Relaxed structures from a DFT study of interstitial C in Ga3AlAs4 (P-43m)

They can include metastable forms and reference structures, such as a clean host or a free molecule. Learned potentials proposed many of the starting structures, and made any amorphous part.

A periodic cell (Al12As48CGa36, charge -1, atomic moments summing to 0.5 μB), relaxed in r2SCAN with forces of up to 0.11 eV/Å left:
97
Lattice="5.6712 11.3425 5.6712 5.6712 5.6712 -11.3425 -5.6712 11.3425 -5.6712" pbc="T T T"
Ga 0.02 14.191 -14.161
Ga 2.865 11.349 -14.142
Ga 2.892 22.679 -13.823
As 4.305 12.738 -12.706
As 1.437 15.601 -12.742
As 4.179 18.519 -12.748
Ga 2.742 20.154 -11.46
Al 5.628 17.05 -11.384
Al 0.022 11.344 -11.324
Ga 2.858 14.168 -11.327
Al 0.018 17.02 -11.334
Al 5.72 22.701 -11.291
Al 5.678 11.277 -11.25
As 4.061 9.797 -10.11
As 1.43 18.536 -10.021
As 1.447 12.749 -9.902
As -1.403 15.617 -9.906
As 4.269 15.606 -9.925
As 4.264 21.306 -9.917
As 7.152 12.688 -9.841
Ga 5.394 8.115 -8.806
Ga 2.803 17.058 -8.572
Ga 5.627 19.846 -8.553
Ga 0.008 8.501 -8.507
Ga 2.904 11.303 -8.507
Ga -2.807 11.37 -8.497
Ga 5.669 14.129 -8.511
Ga 0.016 14.175 -8.5
Ga 2.878 22.717 -8.478
As 6.136 10.166 -8.015
As 7.013 21.28 -7.162
As 4.16 6.962 -7.087
As 1.435 9.923 -7.095
As -1.396 12.779 -7.056
As 1.396 15.635 -7.101
As 7.083 15.584 -7.102
As 4.239 18.429 -7.113
As 1.428 21.275 -7.103
As 4.33 12.706 -7.025
As 4.283 24.128 -7.048
C 7.512 10.357 -6.669
Ga 8.352 19.779 -5.816
Ga 2.844 2.856 -5.651
Ga -2.816 8.524 -5.658
Ga 2.884 8.528 -5.679
Al 0.03 11.34 -5.663
Al 6.028 11.32 -5.7
Ga 2.854 14.175 -5.719
Al 5.635 16.982 -5.695
Ga 2.837 19.85 -5.679
Al 0.009 5.694 -5.645
Ga -2.833 14.199 -5.629
Ga 8.528 14.21 -5.644
Al -0.047 16.993 -5.635
As -4.233 12.624 -4.367
As 4.375 9.968 -4.339
As 1.438 12.772 -4.269
As 4.228 15.597 -4.255
As 1.419 18.416 -4.274
As 7.033 18.393 -4.284
As 4.26 21.275 -4.25
As 1.448 7.11 -4.248
As -1.389 9.935 -4.24
As 7.128 12.842 -4.173
As 9.935 15.618 -4.239
As -1.476 15.631 -4.143
Ga 5.666 8.502 -2.854
Ga 2.886 11.326 -2.894
Ga 0.04 19.867 -2.879
Ga 0.003 2.832 -2.824
Ga 2.845 5.679 -2.807
Ga 0.016 8.497 -2.814
Ga -2.818 11.34 -2.82
Ga -0.002 14.159 -2.841
Ga 5.63 14.186 -2.809
Ga 8.42 16.948 -2.845
Ga 2.835 17.018 -2.826
As 1.451 21.253 -1.464
As 1.415 4.253 -1.399
As 4.259 7.102 -1.399
As 1.425 9.955 -1.441
As 4.249 12.742 -1.409
As 1.412 15.602 -1.414
As 7.035 15.576 -1.389
As 4.259 18.438 -1.406
As -1.29 18.533 -1.341
Al -0.011 22.619 -0.078
Ga 2.798 8.485 0.022
Al 5.686 11.335 -0.003
Ga 2.837 14.181 0.001
As 4.253 9.921 1.391
As 1.395 12.762 1.393
As 7.094 12.767 1.417
As 4.261 15.608 1.426
As 1.46 18.452 1.448
Ga 2.821 11.322 2.802
As 4.233 12.731 4.217

A periodic cell (Al6As24CGa18, charge +2), relaxed in HSE06 with forces of up to 0.45 eV/Å left:
49
Lattice="-5.6712 -5.6712 5.6712 -5.6712 5.6712 5.6712 -5.6712 0 -11.3425" pbc="T T T"
As -7.005 -1.321 -9.996
As -7.158 1.372 -7.05
Ga -8.618 -2.928 -5.793
Ga -8.59 2.848 -5.652
Al -5.723 -0.045 -5.623
C -9.957 -4.258 -4.945
As -7.19 -1.523 -4.286
As -9.955 1.399 -4.25
As -4.26 1.353 -4.257
As -9.894 -4.23 -3.189
Ga -5.656 -2.815 -2.863
Ga -8.494 0.001 -2.878
Ga -2.817 -0.04 -2.851
Ga -11.37 2.865 -2.894
Ga -5.623 2.786 -2.837
Ga -11.728 -2.474 -2.556
As -12.745 1.402 -1.463
As -7.015 -4.218 -1.361
As -9.904 -1.367 -1.38
As -4.253 -1.411 -1.432
As -7.085 1.401 -1.446
As -9.969 4.202 -1.372
Ga -8.538 -2.866 0.039
Al -5.672 -0.002 -0.027
Al -11.335 0.07 0.024
Ga -8.464 2.793 0.018
As -12.691 -1.486 1.357
As -7.112 -1.399 1.373
As -9.906 1.427 1.434
As -4.274 1.412 1.405
As -7.06 4.25 1.398
Ga -5.706 -2.81 2.777
Ga -8.494 -0.008 2.837
Ga -2.841 -0.02 2.765
Ga -5.678 2.826 2.825
Ga -13.799 -0.364 3.152
As -7.097 -4.232 4.192
As -9.922 -1.421 4.238
As -4.285 -1.409 4.196
As -7.09 1.423 4.242
Al -5.575 -5.547 5.557
Ga -8.542 -2.887 5.627
Al -5.658 0.02 5.625
Ga -8.463 2.885 5.646
Al -11.271 -0.008 5.708
As -7.16 -1.368 6.985
As -9.9 1.48 7.068
Ga -8.53 0.033 8.461
As -9.909 -1.407 9.879

A periodic cell (Al6As24CGa18, charge +1, net moment 1 μB), relaxed in HSE06 with forces of up to 0.30 eV/Å left:
49
Lattice="-5.6712 -5.6712 5.6712 -5.6712 5.6712 5.6712 -5.6712 0 -11.3425" pbc="T T T"
As -7.105 1.391 -7.059
Ga -8.642 -2.877 -5.881
Ga -8.54 2.833 -5.653
Al -5.754 -0.06 -5.597
C -9.932 -4.268 -5.199
As -7.23 -1.539 -4.267
As -12.636 4.357 -4.342
As -9.933 1.405 -4.245
As -4.302 1.375 -4.24
As -9.894 -4.219 -3.407
Ga -2.846 -0.027 -2.856
Ga -11.349 2.866 -2.88
Ga -5.705 -2.821 -2.814
Ga -8.516 -0.01 -2.835
Ga -5.673 2.821 -2.817
Ga -11.519 -2.535 -2.573
As -12.741 1.412 -1.47
As -4.259 -1.417 -1.419
As -7.1 1.401 -1.419
As -7.068 -4.242 -1.331
As -9.922 -1.289 -1.268
As -9.992 4.139 -1.271
Al -5.679 -0.012 -0.024
Ga -8.554 -2.85 0.057
Al -11.381 0.104 0.096
Ga -8.493 2.757 0.074
As -12.768 -1.427 1.427
As -7.113 -1.398 1.399
As -4.256 1.406 1.365
As -7.075 4.246 1.413
As -9.932 1.424 1.514
Ga -2.789 0.03 2.733
Ga -5.681 -2.81 2.779
Ga -5.668 2.795 2.793
Ga -8.505 -0.021 2.873
Ga -14.023 -0.279 3.155
As -4.266 -1.333 4.132
As -7.092 -4.244 4.173
As -7.079 1.421 4.247
As -9.924 -1.433 4.268
Ga -8.498 -2.877 5.636
Al -5.64 0.023 5.631
Al -11.291 -0.002 5.715
Ga -8.45 2.884 5.657
As -7.073 -1.411 7.014
As -9.878 1.456 7.079
Ga -8.48 -0.007 8.453
As -9.874 -1.481 9.826
Al -11.203 0.067 11.126

A periodic cell (Al6As24CGa18, net moment 2 μB), relaxed in HSE06 with forces of up to 0.15 eV/Å left:
49
Lattice="-5.6712 -5.6712 5.6712 -5.6712 5.6712 5.6712 -5.6712 0 -11.3425" pbc="T T T"
As -7.1 1.447 -7.1
Al -5.686 0.048 -5.676
Ga -8.557 2.801 -5.651
Ga -8.681 -2.558 -5.52
As -9.891 -4.274 -4.292
As -7.102 -1.291 -4.175
As -9.99 1.401 -4.234
As -4.255 1.42 -4.242
Ga -11.195 3.119 -3.007
Ga -11.323 -2.866 -2.88
Ga -14.124 -0.217 -2.768
Ga -2.838 -0.017 -2.847
Ga -8.543 0.06 -2.758
Ga -5.686 2.803 -2.801
As -9.881 -1.503 -1.437
As -4.27 -1.417 -1.428
C -12.801 0.375 -1.445
As -7.116 1.439 -1.361
As -9.857 4.396 -1.433
As -12.59 2.193 -1.245
Al -11.485 -0.228 -0.137
Ga -8.475 -2.872 0.007
Al -5.698 -0.017 -0.006
Ga -8.572 2.851 -0.004
As -1.458 -1.316 1.329
As -10.074 1.369 1.273
As -7.103 -1.416 1.418
As -4.287 1.418 1.388
As -7.113 4.252 1.394
As -12.791 -1.498 1.464
Ga -5.662 -2.834 2.814
Ga -8.611 0.008 2.756
Ga -2.853 0.049 2.824
Ga -14.074 0.069 2.832
Ga -11.338 2.846 2.791
Ga -5.745 2.794 2.807
As -7.094 -4.245 4.199
As -9.948 -1.416 4.244
As -4.344 -1.305 4.231
As -7.195 1.41 4.205
As -12.673 1.439 4.278
As -4.337 4.157 4.254
Al -5.665 -5.635 5.593
Ga -8.531 -2.869 5.614
Al -11.289 0.007 5.722
Al -5.786 0.047 5.659
Ga -8.544 2.826 5.673
As -7.094 -1.501 7.018
As -9.832 1.374 7.188

A periodic cell (Al6As24CGa18, charge -1, net moment 1 μB), relaxed in HSE06 with forces of up to 0.11 eV/Å left:
49
Lattice="-5.6712 -5.6712 5.6712 -5.6712 5.6712 5.6712 -5.6712 0 -11.3425" pbc="T T T"
As -7.101 1.452 -7.102
Al -5.694 0.033 -5.679
Ga -8.571 2.81 -5.651
Ga -8.602 -2.594 -5.647
As -9.865 -4.244 -4.324
As -7.13 -1.29 -4.184
As -10.012 1.442 -4.21
As -4.266 1.423 -4.247
Ga -11.338 3.098 -2.966
Ga -11.31 -2.866 -2.892
Ga -2.841 -0.012 -2.858
Ga -14.104 -0.178 -2.767
Ga -8.558 0.069 -2.768
Ga -5.697 2.798 -2.788
As -9.883 4.391 -1.463
As -9.887 -1.495 -1.433
As -4.283 -1.413 -1.445
C -12.822 0.34 -1.428
As -7.131 1.437 -1.351
As -12.343 2.14 -1.028
Al -11.509 -0.222 -0.134
Ga -8.478 -2.866 0.002
Al -5.707 -0.019 -0.005
Ga -8.618 2.846 -0.009
As -1.474 -1.287 1.292
As -10.05 1.32 1.309
As -7.108 -1.414 1.427
As -4.293 1.425 1.379
As -7.129 4.241 1.386
As -12.794 -1.506 1.475
Ga -5.659 -2.829 2.804
Ga -8.586 0.019 2.793
Ga -14.092 0.07 2.824
Ga -2.856 0.055 2.813
Ga -11.346 2.842 2.76
Ga -5.755 2.793 2.811
As -7.088 -4.248 4.188
As -4.344 -1.298 4.213
As -7.174 1.4 4.237
As -4.337 4.167 4.231
As -9.945 -1.423 4.253
As -12.676 1.442 4.27
Al -5.646 -5.626 5.587
Ga -8.521 -2.869 5.612
Al -11.298 0.005 5.718
Al -5.752 0.042 5.679
Ga -8.553 2.838 5.657
As -7.091 -1.499 7.016
As -9.838 1.38 7.171

A periodic cell (Al6As24CGa18, charge -2), relaxed in HSE06 with forces of up to 0.19 eV/Å left:
49
Lattice="-5.6712 -5.6712 5.6712 -5.6712 5.6712 5.6712 -5.6712 0 -11.3425" pbc="T T T"
Ga -8.454 -0.028 -8.521
As -9.916 -1.406 -7.062
As -7.161 1.493 -7.056
Ga -8.599 3.132 -5.776
Al -5.705 0.072 -5.658
Ga -8.483 -2.804 -5.627
Al -11.371 -0.034 -5.601
As -9.919 1.506 -4.34
As -9.898 -4.195 -4.189
As -7.068 -1.384 -4.222
As -4.234 1.412 -4.204
As -12.826 -1.393 -4.127
Ga -8.554 0.04 -2.883
Ga -11.345 2.892 -2.901
Ga -11.347 -2.821 -2.795
Ga -2.734 -0.023 -2.791
Ga -5.692 2.806 -2.79
Ga -14.141 -0.07 -2.453
As -10 4.343 -1.485
As -9.933 -1.376 -1.389
As -4.239 -1.44 -1.445
As -7.144 1.388 -1.411
As -12.653 1.536 -1.362
C -15.113 -0.988 -0.959
Al -16.665 -0.104 -0.083
Ga -8.691 2.808 -0.119
Ga -8.514 -2.833 0.016
Al -5.693 -0.072 -0.037
Al -11.37 0.012 0.052
As -4.237 1.291 1.336
As -7.282 4.122 1.284
As -9.945 1.383 1.445
As -12.747 -1.426 1.483
As -7.105 -1.425 1.45
Ga -5.954 2.441 2.621
Ga -5.667 -2.854 2.867
Ga -8.596 -0.098 2.894
Ga -14.12 0.063 2.873
Ga -11.352 2.808 2.865
As -5.241 4.503 3.332
As -10.011 -1.449 4.349
As -7.209 1.265 4.326
As -7.005 -4.26 4.369
As -12.698 1.393 4.367
Ga -8.491 -2.817 5.701
Ga -8.517 2.852 5.72
Al -11.313 -0.056 5.903
As -6.994 4.314 6.984
As -9.816 1.394 7.229

A periodic cell (Al6As24CGa18, charge +4), relaxed in HSE06 with forces of up to 0.17 eV/Å left:
49
Lattice="-5.6712 -5.6712 5.6712 -5.6712 5.6712 5.6712 -5.6712 0 -11.3425" pbc="T T T"
As -9.841 4.134 -7.16
As -9.885 -1.281 -7.119
As -7.053 1.397 -7.083
Ga -8.318 -2.609 -5.873
Al -5.645 0.016 -5.657
Ga -8.493 2.76 -5.653
C -11.251 -4.097 -5.564
As -9.983 -4.03 -4.316
As -7.062 -1.386 -4.22
As -12.794 -1.285 -4.209
As -9.919 1.394 -4.249
Ga -3.095 -0.326 -3.078
Ga -8.508 0.012 -2.839
Ga -14.232 0.09 -2.78
Ga -11.324 2.759 -2.823
Ga -5.679 2.805 -2.797
Ga -11.526 -2.617 -2.669
As -7.112 -4.243 -1.452
As -4.303 -1.479 -1.359
As -9.878 -1.395 -1.385
As -12.741 1.388 -1.383
As -7.103 1.405 -1.429
As -9.977 4.213 -1.391
Ga -8.502 -2.87 -0.004
Al -11.314 0.006 0.032
Al -5.71 0.005 -0.025
Ga -8.507 2.793 -0.004
As -9.914 -4.232 1.438
As -12.715 -1.48 1.366
As -7.129 -1.409 1.397
As -9.91 1.407 1.427
As -4.28 1.384 1.392
As -7.039 4.213 1.393
Ga -5.463 -2.615 2.663
Ga -8.506 0.01 2.836
Ga -2.78 0.088 2.781
Ga -11.339 2.798 2.804
Ga -5.69 2.765 2.834
Ga -13.981 -0.289 3.02
As -9.946 -1.39 4.227
As -7.095 1.392 4.25
As -6.836 -3.963 4.53
Al -11.379 0.014 5.646
Al -5.673 0.045 5.675
Ga -8.518 2.758 5.651
Al -5.679 5.187 5.674
Ga -8.705 -2.608 5.893
As -9.962 1.391 7.075
As -7.171 4.124 7.171

A periodic cell (Al6As24CGa18, charge +3, net moment 1 μB), relaxed in HSE06 with forces of up to 0.26 eV/Å left:
49
Lattice="-5.6712 -5.6712 5.6712 -5.6712 5.6712 5.6712 -5.6712 0 -11.3425" pbc="T T T"
Ga -8.428 0.097 -8.544
As -9.785 4.047 -7.211
As -9.894 -1.279 -7.109
As -6.977 1.383 -7.075
Ga -8.375 -2.623 -5.8
Al -11.342 0.066 -5.663
C -11.333 -4.507 -5.65
Al -5.575 0.01 -5.608
Ga -8.429 2.735 -5.646
As -10.061 -3.99 -4.4
As -7.057 -1.363 -4.215
As -12.784 -1.283 -4.216
As -9.906 1.407 -4.233
Ga -2.799 -0.071 -2.779
Ga -8.49 0.03 -2.806
Ga -11.31 2.749 -2.762
Ga -5.677 2.837 -2.804
Ga -11.46 -2.638 -2.723
As -7.153 -4.23 -1.5
As -9.886 -1.384 -1.377
As -4.254 -1.441 -1.383
As -7.081 1.438 -1.398
As -9.939 4.262 -1.42
As -12.77 1.393 -1.349
Ga -8.502 -2.86 0.007
Al -11.333 -0.003 0.043
Al -5.676 -0.002 -0.029
Ga -8.505 2.849 0.002
As -12.753 -1.441 1.398
As -7.117 -1.387 1.394
As -9.922 1.437 1.409
As -4.23 1.388 1.361
As -7.065 4.256 1.43
As -9.849 -4.233 1.512
Ga -5.539 -2.638 2.734
Ga -14.207 -0.061 2.786
Ga -8.515 0.03 2.817
Ga -5.688 2.749 2.772
Ga -11.326 2.837 2.814
As -9.948 -1.362 4.228
As -7.099 1.409 4.245
As -6.932 -3.992 4.435
Al -11.433 0.009 5.62
Ga -8.584 2.728 5.657
Al -5.69 4.898 5.663
Ga -8.63 -2.625 5.812
As -10.031 1.379 7.09
As -7.225 4.034 7.224
Ga -8.572 0.099 8.555

A periodic cell (Al6As24CGa18), relaxed in HSE06 with forces of up to 0.26 eV/Å left:
49
Lattice="-5.6712 -5.6712 5.6712 -5.6712 5.6712 5.6712 -5.6712 0 -11.3425" pbc="T T T"
As -7.1 -1.418 -9.885
As -7.134 1.42 -6.983
C -9.798 -1.349 -6.038
Al -5.711 -0.029 -5.585
Ga -8.53 2.873 -5.571
Al -11.334 5.652 -5.638
Ga -8.709 -2.84 -5.391
Al -11.059 -0.001 -5.441
As -12.689 -1.396 -4.218
As -4.239 1.395 -4.244
As -9.996 -4.383 -4.063
As -7.099 -1.438 -4.143
As -9.911 1.566 -4.032
Ga -14.113 -0.006 -2.777
Ga -2.798 -0.006 -2.823
Ga -5.641 2.804 -2.837
Ga -11.382 -2.853 -2.745
Ga -8.492 0.028 -2.748
Ga -11.41 2.908 -2.656
As -4.177 -1.453 -1.396
As -15.569 -1.411 -1.383
As -9.97 -1.386 -1.371
As -7.045 1.428 -1.362
As -12.889 1.514 -1.277
As -9.925 4.256 -1.279
Ga -8.532 -2.83 -0.01
Al -5.599 -0.01 -0.007
Al -11.38 0.06 0.048
Ga -8.483 2.817 0.068
As -4.21 1.59 1.253
As -7.042 -1.46 1.367
As -7.045 4.241 1.445
As -12.734 -1.406 1.471
As -9.881 1.401 1.467
Ga -5.633 -3.125 2.555
Ga -2.76 0.28 2.641
Ga -8.39 -0.007 2.83
Ga -14.164 -0.069 2.945
Ga -11.305 2.814 2.888
Ga -5.614 2.828 2.852
As -4.473 -1.259 3.52
As -7.015 -4.254 4.238
As -9.878 -1.405 4.158
As -6.883 1.3 4.297
As -12.747 1.404 4.292
Ga -8.401 -2.707 5.569
Al -11.32 -0.09 5.61
Ga -8.378 2.768 5.621
As -9.784 1.231 6.926

A periodic cell (Al6As24CGa18), relaxed in HSE06 with forces of up to 0.18 eV/Å left:
49
Lattice="-5.6712 -5.6712 5.6712 -5.6712 5.6712 5.6712 -5.6712 0 -11.3425" pbc="T T T"
As -7.13 1.387 -6.997
C -9.812 -1.362 -6.025
Al -5.69 -0.028 -5.583
Ga -8.528 2.852 -5.593
Ga -8.618 -2.775 -5.389
Al -11.129 -0.068 -5.406
As -12.686 4.242 -4.264
As -12.761 -1.411 -4.177
As -4.238 1.404 -4.233
As -9.966 -4.322 -4.108
As -7.038 -1.427 -4.101
As -9.903 1.519 -4.068
Ga -11.397 -2.86 -2.752
Ga -14.141 0.018 -2.757
Ga -2.8 -0.01 -2.821
Ga -8.481 0.021 -2.744
Ga -11.375 2.889 -2.686
As -4.16 -1.457 -1.382
As -15.568 -1.418 -1.391
As -9.987 -1.387 -1.393
As -7.04 1.433 -1.364
As -12.863 1.525 -1.287
As -9.914 4.261 -1.303
Ga -8.563 -2.836 -0.041
Al -16.964 0.001 0.011
Al -5.602 -0.016 -0.012
Al -11.375 0.057 0.046
Ga -8.478 2.826 0.062
As -7.104 -1.444 1.313
As -4.208 1.539 1.293
As -12.745 -1.412 1.455
As -9.88 1.409 1.462
As -7.037 4.238 1.454
Ga -5.754 -3.053 2.561
Ga -2.708 0.196 2.618
Ga -11.315 -2.85 2.838
Ga -8.403 -0.005 2.827
Ga -14.168 -0.048 2.916
Ga -11.281 2.807 2.915
Ga -5.616 2.811 2.862
As -4.441 -1.26 3.517
As -9.883 -1.393 4.181
As -7.041 -4.25 4.255
As -6.895 1.282 4.308
As -12.75 1.399 4.293
Ga -8.44 -2.728 5.598
Al -11.313 -0.062 5.64
Ga -8.371 2.769 5.641
As -9.826 1.307 6.993

A periodic cell (Al6As24CGa18, charge +2), relaxed in DD-RSH-CAM with forces of up to 0.29 eV/Å left:
49
Lattice="-5.6712 -5.6712 5.6712 -5.6712 5.6712 5.6712 -5.6712 0 -11.3425" pbc="T T T"
As -6.999 -1.315 -9.999
As -7.154 1.365 -7.048
Ga -8.622 -2.933 -5.787
Ga -8.591 2.845 -5.653
Al -5.725 -0.047 -5.62
C -9.96 -4.262 -4.94
As -7.191 -1.524 -4.29
As -4.262 1.348 -4.259
As -9.958 1.395 -4.25
As -9.897 -4.235 -3.183
Ga -5.656 -2.813 -2.863
Ga -8.493 -0.001 -2.878
Ga -2.816 -0.042 -2.85
Ga -11.372 2.864 -2.893
Ga -5.624 2.788 -2.841
Ga -11.725 -2.475 -2.557
As -12.744 1.398 -1.459
As -7.012 -4.217 -1.358
As -9.904 -1.364 -1.377
As -4.257 -1.408 -1.428
As -7.083 1.401 -1.446
As -9.975 4.207 -1.372
Ga -8.54 -2.867 0.038
Al -5.673 0 -0.027
Al -11.332 0.073 0.024
Ga -8.465 2.795 0.015
As -12.689 -1.482 1.348
As -7.111 -1.395 1.368
As -9.907 1.427 1.432
As -4.278 1.409 1.405
As -7.057 4.253 1.393
Ga -5.707 -2.808 2.776
Ga -8.493 -0.008 2.837
Ga -2.841 -0.022 2.765
Ga -5.679 2.828 2.826
Ga -13.799 -0.363 3.15
As -7.094 -4.234 4.195
As -9.927 -1.418 4.24
As -4.287 -1.408 4.201
As -7.088 1.421 4.245
Al -5.575 -5.546 5.559
Ga -8.545 -2.888 5.627
Al -5.656 0.021 5.624
Ga -8.46 2.888 5.646
Al -11.27 -0.005 5.708
As -7.154 -1.37 6.976
As -9.901 1.481 7.066
Ga -8.526 0.031 8.457
As -9.909 -1.403 9.882

A periodic cell (Al6As24CGa18, charge +1, net moment 1 μB), relaxed in DD-RSH-CAM with forces of up to 0.21 eV/Å left:
49
Lattice="-5.6712 -5.6712 5.6712 -5.6712 5.6712 5.6712 -5.6712 0 -11.3425" pbc="T T T"
As -7.101 1.385 -7.058
Ga -8.642 -2.879 -5.878
Ga -8.539 2.831 -5.654
Al -5.757 -0.062 -5.595
C -9.935 -4.271 -5.199
As -7.232 -1.539 -4.27
As -12.629 4.363 -4.346
As -9.935 1.402 -4.246
As -4.306 1.37 -4.242
As -9.897 -4.221 -3.408
Ga -2.846 -0.029 -2.857
Ga -11.35 2.867 -2.88
Ga -5.706 -2.818 -2.813
Ga -8.516 -0.011 -2.834
Ga -5.674 2.824 -2.82
Ga -11.517 -2.533 -2.573
As -12.738 1.408 -1.467
As -4.262 -1.414 -1.416
As -7.097 1.4 -1.42
As -7.064 -4.243 -1.329
As -9.923 -1.284 -1.262
As -9.999 4.14 -1.267
Al -5.681 -0.011 -0.025
Ga -8.555 -2.852 0.057
Al -11.38 0.107 0.099
Ga -8.493 2.756 0.074
As -12.768 -1.422 1.421
As -7.112 -1.396 1.395
As -4.26 1.403 1.364
As -7.072 4.25 1.408
As -9.934 1.423 1.516
Ga -2.787 0.028 2.732
Ga -5.681 -2.808 2.779
Ga -5.67 2.796 2.794
Ga -8.504 -0.023 2.875
Ga -14.024 -0.279 3.154
As -4.267 -1.331 4.136
As -7.091 -4.246 4.174
As -9.928 -1.431 4.272
As -7.078 1.42 4.251
Ga -8.5 -2.879 5.635
Al -5.64 0.024 5.631
Al -11.289 0.001 5.716
Ga -8.448 2.887 5.658
As -7.068 -1.412 7.006
As -9.877 1.456 7.078
Ga -8.476 -0.01 8.449
As -9.874 -1.479 9.828
Al -11.203 0.068 11.125

A periodic cell (Al6As24CGa18, net moment 2 μB), relaxed in DD-RSH-CAM with forces of up to 0.13 eV/Å left:
49
Lattice="-5.6712 -5.6712 5.6712 -5.6712 5.6712 5.6712 -5.6712 0 -11.3425" pbc="T T T"
As -7.097 1.446 -7.097
Al -5.687 0.047 -5.676
Ga -8.559 2.8 -5.65
Ga -8.681 -2.559 -5.522
As -9.892 -4.28 -4.296
As -7.099 -1.288 -4.176
As -9.996 1.395 -4.236
As -4.258 1.417 -4.245
Ga -11.196 3.118 -3.007
Ga -11.321 -2.867 -2.882
Ga -14.123 -0.216 -2.766
Ga -2.839 -0.017 -2.847
Ga -8.543 0.062 -2.756
Ga -5.685 2.803 -2.799
As -9.881 -1.502 -1.437
As -4.273 -1.415 -1.426
C -12.798 0.37 -1.442
As -7.112 1.439 -1.355
As -9.858 4.399 -1.43
As -12.584 2.185 -1.24
Al -11.483 -0.231 -0.135
Ga -8.474 -2.873 0.009
Al -5.697 -0.018 -0.005
Ga -8.574 2.852 -0.003
As -1.457 -1.313 1.325
As -10.082 1.365 1.265
As -7.101 -1.412 1.417
As -4.289 1.416 1.385
As -7.111 4.255 1.39
As -12.791 -1.497 1.463
Ga -5.661 -2.832 2.813
Ga -8.615 0.01 2.751
Ga -2.852 0.048 2.824
Ga -14.07 0.072 2.835
Ga -11.336 2.846 2.789
Ga -5.745 2.794 2.806
As -7.092 -4.245 4.199
As -9.949 -1.411 4.247
As -4.348 -1.301 4.232
As -7.197 1.409 4.204
As -12.665 1.439 4.284
As -4.341 4.16 4.258
Al -5.667 -5.633 5.592
Ga -8.532 -2.868 5.613
Al -11.286 0.009 5.726
Al -5.789 0.05 5.656
Ga -8.546 2.826 5.673
As -7.09 -1.497 7.014
As -9.832 1.371 7.189

A periodic cell (Al6As24CGa18, charge -1, net moment 1 μB), relaxed in DD-RSH-CAM:
49
Lattice="-5.6712 -5.6712 5.6712 -5.6712 5.6712 5.6712 -5.6712 0 -11.3425" pbc="T T T"
As -7.097 1.452 -7.099
Al -5.695 0.032 -5.679
Ga -8.573 2.81 -5.651
Ga -8.603 -2.593 -5.65
As -9.864 -4.248 -4.329
As -7.129 -1.286 -4.185
As -10.016 1.438 -4.211
As -4.27 1.421 -4.25
Ga -11.34 3.1 -2.969
Ga -11.309 -2.867 -2.893
Ga -2.842 -0.013 -2.858
Ga -14.103 -0.176 -2.766
Ga -8.558 0.072 -2.765
Ga -5.696 2.797 -2.785
As -9.885 4.396 -1.462
As -9.887 -1.496 -1.432
As -4.287 -1.411 -1.444
C -12.819 0.334 -1.423
As -7.128 1.437 -1.343
As -12.34 2.133 -1.027
Al -11.507 -0.226 -0.131
Ga -8.476 -2.868 0.003
Al -5.706 -0.02 -0.004
Ga -8.623 2.847 -0.008
As -1.474 -1.282 1.285
As -10.056 1.314 1.302
As -7.106 -1.411 1.426
As -4.295 1.422 1.378
As -7.127 4.243 1.382
As -12.793 -1.507 1.476
Ga -5.658 -2.828 2.802
Ga -8.589 0.019 2.791
Ga -14.088 0.074 2.826
Ga -2.855 0.055 2.814
Ga -11.345 2.842 2.755
Ga -5.757 2.792 2.81
As -7.086 -4.249 4.187
As -4.349 -1.293 4.214
As -7.175 1.398 4.238
As -4.341 4.169 4.233
As -9.947 -1.418 4.256
As -12.667 1.442 4.275
Al -5.646 -5.624 5.585
Ga -8.522 -2.869 5.611
Al -11.295 0.005 5.722
Al -5.754 0.045 5.679
Ga -8.555 2.838 5.656
As -7.088 -1.495 7.013
As -9.837 1.376 7.172

A periodic cell (Al6As24CGa18, charge -2), relaxed in DD-RSH-CAM with forces of up to 0.19 eV/Å left:
49
Lattice="-5.6712 -5.6712 5.6712 -5.6712 5.6712 5.6712 -5.6712 0 -11.3425" pbc="T T T"
Ga -8.45 -0.029 -8.52
As -9.918 -1.403 -7.061
As -7.162 1.492 -7.049
Ga -8.607 3.132 -5.78
Al -5.705 0.075 -5.656
Ga -8.482 -2.803 -5.629
Al -11.369 -0.038 -5.6
As -9.92 1.503 -4.347
As -9.898 -4.195 -4.188
As -7.064 -1.381 -4.225
As -4.232 1.407 -4.204
As -12.826 -1.387 -4.126
Ga -8.555 0.04 -2.884
Ga -11.346 2.892 -2.906
Ga -11.35 -2.821 -2.794
Ga -2.726 -0.024 -2.79
Ga -5.692 2.803 -2.791
Ga -14.146 -0.068 -2.453
As -10.006 4.351 -1.487
As -9.937 -1.373 -1.387
As -4.241 -1.437 -1.448
As -7.142 1.384 -1.406
As -12.65 1.533 -1.36
C -15.12 -0.981 -0.956
Al -16.668 -0.098 -0.079
Ga -8.696 2.808 -0.124
Ga -8.515 -2.833 0.014
Al -5.691 -0.073 -0.039
Al -11.37 0.01 0.053
As -4.232 1.286 1.331
As -7.278 4.122 1.279
As -7.102 -1.423 1.447
As -9.945 1.38 1.445
As -12.748 -1.429 1.478
Ga -5.955 2.432 2.616
Ga -5.666 -2.854 2.866
Ga -8.596 -0.1 2.895
Ga -14.115 0.064 2.874
Ga -11.354 2.807 2.864
As -5.245 4.503 3.336
As -7.206 1.261 4.334
As -7.001 -4.261 4.374
As -10.017 -1.446 4.353
As -12.691 1.389 4.374
Ga -8.489 -2.812 5.701
Ga -8.518 2.855 5.718
Al -11.311 -0.055 5.907
As -6.992 4.319 6.977
As -9.814 1.391 7.228
